Fe6Co3PdNi2 (space group Cmmm), Ru substituting for Fe (next to 4 Co, 4 Fe and 4 Ni), 16.7% Ru by PBE -> density of states within about 0.4 eV of the Fermi level 1.100 states/eV per atom, spin polarisation near the Fermi level -9.26 %, net spin moment of the cell 17.54 μB, largest spin moment on one atom 2.615 μB
Ni2B (space group I4/mcm) by LDA -> density of states within about 0.4 eV of the Fermi level 0.617 states/eV per atom
ZrVP (space group Pnma), neutral V vacancy, 24-atom cell by PBEsol -> density of states within about 0.4 eV of the Fermi level 0.528 states/eV per atom
Ir by SCAN -> density of states within about 0.4 eV of the Fermi level 0.785 states/eV per atom
Sn6CuAu5 (space group P-3m1) by PBE -> density of states within about 0.4 eV of the Fermi level 0.359 states/eV per atom
CrV3 (space group Fm-3m), zirconium replacing vanadium (next to 4 Cr and 4 V), on 1 of 24 sublattice sites by r2SCAN -> density of states within about 0.4 eV of the Fermi level 1.343 states/eV per atom
WTiS2Se2, two-dimensional crystal by GFN1-xTB (tight binding) -> density of states within about 0.4 eV of the Fermi level 0.580 states/eV per atom
γ-CuTi-type AgTi by PBEsol -> density of states within about 0.4 eV of the Fermi level 0.569 states/eV per atom
rock-salt ZrN (space group Fm-3m), neutral N vacancy, 54-atom cell by PBEsol -> density of states within about 0.4 eV of the Fermi level 0.341 states/eV per atom
spinel Ni3S4 by PBEsol -> density of states within about 0.4 eV of the Fermi level 0.606 states/eV per atom
ordered Bi2Te0.5Se0.5 (space group P-3m1), bromine replacing tellurium, dopant: Br, 25% by optB88-vdW (remark: doubtful) -> density of states within about 0.4 eV of the Fermi level 0.408 states/eV per atom
Hf2CN (space group P4/mmm), chlorine replacing nitrogen, on 1 of 8 sublattice sites by LDA -> density of states within about 0.4 eV of the Fermi level 0.237 states/eV per atom
Ga2InAu2 (space group P63/mmc) by PBE -> density of states within about 0.4 eV of the Fermi level 0.363 states/eV per atom
Au7Cu (space group Fm-3m), neutral gold vacancy defect (next to 12 Au), periodic cell with 32 atoms by PBE -> density of states within about 0.4 eV of the Fermi level 0.289 states/eV per atom
Ti2CdPb (space group I4/mmm) by PBEsol -> density of states within about 0.4 eV of the Fermi level 0.942 states/eV per atom
Ti2CN (space group Pmmm) by LDA -> density of states within about 0.4 eV of the Fermi level 0.317 states/eV per atom
MgY2 (space group R32), neutral Y vacancy (next to 6 Mg and 6 Y), 24-atom cell by PBEsol -> density of states within about 0.4 eV of the Fermi level 1.314 states/eV per atom
Ti3SeS2 (space group P-6m2), vanadium replacing titanium (next to 3 S and 3 Se), dopant: V, 8.33% by PBE -> density of states within about 0.4 eV of the Fermi level 0.422 states/eV per atom
AgAu3 (space group C2/m), neutral interstitial hydrogen, periodic cell with 36 atoms by PBEsol -> density of states within about 0.4 eV of the Fermi level 0.274 states/eV per atom
TaHfS2TeSe, two-dimensional crystal by PBE (remark: doubtful) -> density of states within about 0.4 eV of the Fermi level 0.393 states/eV per atom
GaB5P3As3 (space group P3m1), germanium replacing boron (site 3 of 5), on 1 of 15 sublattice sites by LDA -> density of states within about 0.4 eV of the Fermi level 0.138 states/eV per atom
HfTiSn2S8 (space group P1), Sb substituting for Sn (site 2 of 2), 1 in 4 by optB88-vdW -> density of states within about 0.4 eV of the Fermi level 0.174 states/eV per atom
Si2CGe (space group P3m1) by PBEsol -> density of states within about 0.4 eV of the Fermi level 0.178 states/eV per atom
V3WO8 (space group Pmm2), nitrogen replacing oxygen (site 5 of 6), dopant: N, 12.5% by r2SCAN -> density of states within about 0.4 eV of the Fermi level 0.284 states/eV per atom, spin polarisation near the Fermi level 84.23 %, net spin moment of the cell 3.973 μB, largest spin moment on one atom 1.368 μB